First-principles data

HSE06 predicts that Li on Zn's site in Zn3Se2S in Cc (site 4a at 0 0.08 0) has a transition level above valence band (0/-1) of 0.09 eV and a transition level below conduction band (0/-1) of 2.59 eV.

r²SCAN with HSE06 band edges predicts that interstitial Ag in β-AlAgO2 has a transition level above valence band (+1/0) of 2.32 eV and a transition level below conduction band (+1/0) of 0.07 eV.

HSE06 gives Mg on Cu's site in Cu3Ga3Te4Se2 in C2 (site 4c at 0.04 0 0.29) a transition level above valence band (+1/0) of 1.31 eV and a transition level below conduction band (+1/0) of 0.00 eV.

r²SCAN with HSE06 band edges gives a C-on-N substitution in Ca4GeN4 in P21/c, monoclinic (site 4e at 0.4 0.52 0.61) (remark: further charges may be stable) a transition level above valence band (+3/+2) of 0.89 eV, a transition level below conduction band (+3/+2) of 1.57 eV, a transition level above valence band (+2/+1) of 1.46 eV, a transition level below conduction band (+2/+1) of 0.99 eV, a transition level above valence band (+1/-1) of 1.71 eV and a transition level below conduction band (+1/-1) of 0.75 eV.

HSE06 gives a C-on-O substitution next to a C-on-O substitution in monoclinic HfO2 (remark: C_O–C_O(+4) has rearranged away from the named sites; a level of C_O–C_O may be missing) a transition level above valence band (+4/+2) of 1.89 eV and a transition level below conduction band (+4/+2) of 3.80 eV.

r²SCAN with HSE06 band edges gives Dy on Rb's site in RbDyO2 in R-3m (remark: further charges may be stable; 4f levels left out) a transition level above valence band (+2/+1) of 4.33 eV and a transition level below conduction band (+2/+1) of 0.75 eV.

r²SCAN+rVV10 with HSE06 band edges gives interstitial H in Sm3Au3Bi4 in I-43d (remark: 4f levels left out) a transition level above valence band (+1/0) of 0.68 eV and a transition level below conduction band (+1/0) of 0.09 eV.

r²SCAN+rVV10 with HSE06 band edges gives interstitial Ag in AgTlTe in Pnma, orthorhombic a transition level above valence band (+1/0) of 1.08 eV and a transition level below conduction band (+1/0) of 0.00 eV.

HSE06 gives a Si-on-vanadium substitution in scheelite-type VScO4 a transition level above valence band (+1/-1) of 0.94 eV and a transition level below conduction band (+1/-1) of 3.04 eV.

HSE06 gives interstitial H in ScO2 in C2/m, monoclinic a transition level above valence band (+1/-1) of 3.46 eV and a transition level below conduction band (+1/-1) of 1.86 eV.

r²SCAN with HSE06 band edges gives a N-on-O substitution in TmRbP4O12 in P21/c, monoclinic (site 4e at 0.27 0.05 0.6) (remark: further charges may be stable; 4f levels left out) a transition level above valence band (0/-1) of 2.62 eV and a transition level below conduction band (0/-1) of 4.96 eV.

HSE06 gives a Cl-on-O substitution in In6TeO12 in R-3, rhombohedral (site 18f at 0.02 0.22 0.4) a transition level above valence band (+1/0) of 2.86 eV and a transition level below conduction band (+1/0) of 0.01 eV.

HSE06 gives a Ca-on-Ga substitution next to a F-on-N substitution in wurtzite GaN a transition level above valence band (+1/-1) of 3.12 eV and a transition level below conduction band (+1/-1) of 0.08 eV.

HSE06 gives a Ge vacancy in GeAs2O4 in P21/c, monoclinic a transition level above valence band (0/-2) of 1.69 eV and a transition level below conduction band (0/-2) of 2.29 eV.

HSE06 gives a Mg-on-Cu substitution in SnHgCu2Se3S in Cm, monoclinic a transition level above valence band (+1/0) of 0.41 eV and a transition level below conduction band (+1/0) of 0.00 eV.

HSE06 gives Gd on Mg's site in MgSnP2 in I-42d (remark: further charges may be stable; 4f levels left out) a transition level above valence band (+1/0) of 2.07 eV and a transition level below conduction band (+1/0) of 0.02 eV.

r²SCAN with HSE06 band edges predicts that an Al vacancy in AlGa2N3 in Imm2, orthorhombic has a transition level above valence band (0/-1) of 1.85 eV, a transition level below conduction band (0/-1) of 1.92 eV, a transition level above valence band (-2/-3) of 2.97 eV and a transition level below conduction band (-2/-3) of 0.80 eV.

r²SCAN+rVV10 with HSE06 band edges gives a Sn-on-Cu antisite defect in SnAlCuSe4 in I-4, tetragonal (remark: further charges may be stable) a transition level above valence band (+3/+2) of 0.21 eV, a transition level below conduction band (+3/+2) of 1.38 eV, a transition level above valence band (+2/+1) of 0.41 eV, a transition level below conduction band (+2/+1) of 1.18 eV, a transition level above valence band (+1/0) of 1.56 eV and a transition level below conduction band (+1/0) of 0.02 eV.

HSE06 gives interstitial P in AlIn3P4 in P-43m, cubic a transition level above valence band (+3/+1) of 0.10 eV, a transition level below conduction band (+3/+1) of 1.91 eV, a transition level above valence band (+1/0) of 1.18 eV, a transition level below conduction band (+1/0) of 0.82 eV, a transition level above valence band (0/-1) of 1.50 eV and a transition level below conduction band (0/-1) of 0.50 eV.

HSE06 predicts that a S-on-N substitution in CuPN2 in I-42d, tetragonal has a transition level above valence band (+1/-1) of 2.38 eV and a transition level below conduction band (+1/-1) of 0.90 eV.

HSE06 gives interstitial H in Ag2MgGeS4 in I-4 a transition level above valence band (+1/-1) of 1.93 eV and a transition level below conduction band (+1/-1) of 0.49 eV.

r²SCAN+rVV10 with HSE06 band edges gives a Te-on-Zn antisite defect in BeZnTe2 in Pmn21, orthorhombic a transition level above valence band (-1/-2) of 1.41 eV and a transition level below conduction band (-1/-2) of 1.16 eV.

r²SCAN with HSE06 band edges gives a Sb-on-Ge substitution in CdCu2GeTe2S2 in C2, monoclinic a transition level above valence band (+1/0) of 0.58 eV, a transition level below conduction band (+1/0) of 0.46 eV, a transition level above valence band (0/-1) of 0.91 eV and a transition level below conduction band (0/-1) of 0.14 eV.

HSE06 predicts that interstitial Mn in Si-I has a transition level above valence band (+2/+1) of 0.41 eV, a transition level below conduction band (+2/+1) of 0.74 eV, a transition level above valence band (+1/0) of 0.96 eV and a transition level below conduction band (+1/0) of 0.18 eV. Experiment gives Si (Fd-3m) a defect level above the valence band of 0.25 eV (for Mn, double donor (+/++), interstitial), a defect level above the valence band of 0.25 eV (for Mn, double donor +/++, interstitial), a defect level above the valence band of 0.75 eV (for Mn, donor (0/+), interstitial) and a defect level below the conduction band of 0.42 eV (for Mn, donor 0/+, interstitial).